Simulation summary

## rhombohedral Al2 La1 O6 Y1 (R32)
GGA-PBEsol results
computed E_g^dir: 4.569 eV

## Tl3WO3F3 (R3), at 8 GPa
HSE06 results
average volume per atom: 16 Å³ per atom

## hexagonal In3 Pt1 Sn2 Sr3 (P-62m), ε = +1% along [0001], all other strain components zero
revTPSS results
density of states N(E) averaged over approximately E_F ± 0.2 eV: 0.384 states/eV per atom

## rhombohedral Sb1 Se2 Tl1 (R-3m)
PET-OMat-S (machine-learned potential) results
C44: 24.25 GPa
Poisson's ratio (Voigt–Reuss–Hill average): 0.285
longitudinal sound velocity v_l (polycrystalline): 2.955 km s⁻¹
transverse sound velocity v_t of the polycrystalline aggregate: 1.619 km s⁻¹
θ_D from elastic constants: 174.2 K

## chalcopyrite ZnSiP2 (I-42d), +1.6% biaxial strain parallel to (001), zero out-of-plane strain
LDA results
CBM effective mass: 0.37 m0
experiment: unstrained ZnSiP2 (I-42d): electron mass 0.11 m_e

## rhombohedral B1 Ir1 O3 (R-3c)
HSE06 results
strong-absorption onset (α = 10 μm⁻¹): 3.892 eV
R at 589 nm: 13.76 %
n at 589 nm: 2.179
absorption index k at 589 nm: 0.000
n at 193 nm: 1.935

## hexagonal Br3 Np1 (P6_3/m)
PBEsol+U results
magnetization M: 1.0 μ_B/atom

## C6H14Fe2N4O4Se2 (P-1)
r2SCAN+rVV10 results
computed E_g^dir: 1.629 eV